Calculated properties

compound  space group  theory  calculated band gap [eV]
MgS6SeZn6  R3m, #160  hybrid DFT (HSE06)  2.80